DFT results

C<sub>8</sub>H<sub>4</sub>As<sub>2</sub> in P2<sub>1</sub>/c, external pressure of 4 GPa / DFT-LDA / effective mass of electrons 0.61 m₀